{"compound": "Ba2MgBr6", "space_group": "P21/c", "method": "r²SCAN with spin–orbit coupling", "valence-band spin splitting [meV]": 0.00, "α (VB spin splitting) [eV Å]": 0.00, "spin splitting of the conduction band [meV]": 0.00, "linear spin-splitting coefficient of the conduction band [eV Å]": 0.00}
{"compound": "tetragonal Ba₅Au₂Zn", "space_group": "I4/mcm", "method": "DFT-r2SCAN", "number of electrons in occupied 5p states per Ba atom": 6.0, "occupied Ba 5p band centre relative to E_F [eV]": -14.56, "number of electrons in occupied 5d states per Au atom": 9.8, "occupied Au 5d band centre relative to E_F [eV]": -4.74, "number of electrons in occupied 3d states per Zn atom": 10, "occupied Zn 3d band centre relative to E_F [eV]": -7.08}
{"compound": "orthorhombic Au₁₁Bi₃", "space_group": "Immm", "method": "DFT-r2SCAN", "volume [A^3/atom]": 20.6}
{"compound": "rhombohedral RbBO₂", "space_group": "R3̄c", "method": "DFT-r2SCAN", "m_e* [m_0]": 0.54}
{"compound": "trigonal PdPtAg", "space_group": "P3m1", "method": "DFT-r2SCAN", "mean Pd Bader volume [Å3]": 15.2, "mean Pt Bader volume [Å3]": 16.8, "mean Ag Bader volume [Å3]": 14.9}
{"compound": "rhombohedral RhIr₂Pt", "space_group": "R3m", "method": "DFT-r2SCAN", "DOS at the Fermi level [per eV per atom]": 1.15}
{"compound": "monoclinic CsK₂AsF₆", "space_group": "P2₁/c", "method": "DFT-r2SCAN", "r2SCAN-calculated gap in the absence of spin-orbit effects [eV]": 4.86}
{"compound": "Ni2RuPdAl4", "space_group": "R-3m", "method": "DFT-r2SCAN", "spectral reflectance R(λ) at 450 nm [%]": 38, "spectral reflectance R(λ) at 550 nm [%]": 50, "spectral reflectance R(λ) at 633 nm [%]": 59, "spectral reflectance R(λ) at 650 nm [%]": 61}
{"compound": "hexagonal (H₃O)In(HPO₃)₂", "space_group": "P6₃mc", "method": "DFT-HSE06", "theoretical smallest direct gap [eV]": 5.92, "theoretical E_g (with SOC) [eV]": 5.92}
{"compound": "monoclinic Tl₂TeI₆", "space_group": "P2₁/c", "method": "r²SCAN+rVV10", "electron effective mass along b [m_0]": 0.69, "m_e* (15° from [001]) [m_0]": 0.78, "effective mass of conduction electrons along a direction inclined 15° to the reciprocal lattice vector a* [m_0]": 1.7}
{"compound": "cubic BaCaInGa", "space_group": "F4̄3m", "method": "DFT-r2SCAN", "bulk modulus [GPa]": 32}
{"compound": "hexagonal Ta₄SnGeC₂", "space_group": "P6̄m2", "method": "DFT-r2SCAN", "mean Bader effective charge Q_B of Ta [e]": 1.44, "mean Bader effective charge Q_B of Sn [e]": -0.70, "mean Bader effective charge Q_B of Ge [e]": -1.00, "mean Bader effective charge Q_B of C [e]": -2.02}
{"compound": "triclinic C₁₄H₁₄O₆", "space_group": "P1̄", "method": "r²SCAN+rVV10", "m_e* [m_0]": 32.00}
{"compound": "triclinic CuC₁₀O₂N₂H₈S₂", "space_group": "P1̄", "method": "DFT-HSE06", "theoretical electronic band gap [eV]": 2.81}
{"compound": "orthorhombic HfRhSi₂", "space_group": "Pnma", "method": "DFT-r2SCAN", "Fermi-level DOS projected onto Hf 5d orbitals (per eV per Hf atom)": 0.81, "Fermi-level DOS projected onto Rh 4d orbitals (per eV per Rh atom)": 0.34, "Fermi-level DOS projected onto Si 3p orbitals (per eV per Si atom)": 0.15}
{"compound": "monoclinic Na₂CoTeO₆", "space_group": "Cc", "method": "r²SCAN+U", "net magnetization [Bohr magnetons per atom]": 0.00}
{"compound": "CoAlIrO6", "space_group": "P-31c", "method": "r²SCAN+U", "number of electrons in occupied 2p states per O atom": 4.9, "occupied O 2p band centre relative to E_F [eV]": -3.61}
{"compound": "Ni5PdP2", "space_group": "Immm", "method": "DFT-r2SCAN", "mean Ni Bader volume [Å3]": 10.4, "mean Pd Bader volume [Å3]": 16.2, "mean P Bader volume [Å3]": 12.4}
{"compound": "cubic Nb₆IrPt", "space_group": "Pm3̄", "method": "DFT-r2SCAN", "shortest Nb–Nb distance [Å]": 2.56, "distance between the nearest niobium and iridium atoms [Å]": 2.88, "distance between the nearest niobium and platinum atoms [Å]": 2.89}
{"compound": "monoclinic Rb₃NdTb₂S₆", "space_group": "C2/m", "method": "r²SCAN+rVV10", "remark": "4f levels left out", "energy above the ground-state hull [meV/atom]": 3, "ρ_calc [g/cm3]": 4.54}
{"compound": "orthorhombic ordered Mg₀.₅Cd₀.₅O", "space_group": "Pmmn", "method": "DFT-r2SCAN", "magnesium electric field gradient (V_zz) [×10²¹ V/m²]": 1.19, "EFG asymmetry parameter η at the Mg site": 0.59, "magnitude of e²qQ/h at the Mg site [MHz]": 5.73, "highest Mg NQR frequency [MHz]": 1.62, "cadmium electric field gradient (V_zz) [×10²¹ V/m²]": 5.22, "EFG asymmetry parameter η at the Cd site": 0.87}
{"compound": "monoclinic Pb₂PtNpO₆", "space_group": "C2/m", "method": "DFT-r2SCAN", "size of the spin moment per neptunium atom with spin-orbit interaction included [Bohr magnetons]": 0.88}
{"compound": "ScCl", "space_group": "R-3m", "method": "r²SCAN+rVV10", "imaginary part of the interband dielectric function at 0.5 eV": 0.05, "imaginary part of the interband dielectric function at 0.75 eV": 0.13, "imaginary part of the interband dielectric function at 1 eV": 5.8, "imaginary part of the interband dielectric function at 1.25 eV": 7.7, "imaginary part of the interband dielectric function at 1.5 eV": 6.2, "imaginary part of the interband dielectric function at 2 eV": 8.2}
{"compound": "tetragonal YAsS", "space_group": "I4/mmm", "method": "DFT-r2SCAN", "mean Bader effective charge Q_B of Y [e]": 1.94, "mean Bader effective charge Q_B of As [e]": -0.57, "mean Bader effective charge Q_B of S [e]": -1.37}